* Cd3Cu3P4 (P-42m), at 2 GPa: r2SCAN meta-GGA (remark: doubtful) density of states within about 0.2 eV of the Fermi energy 0.498 states/eV per atom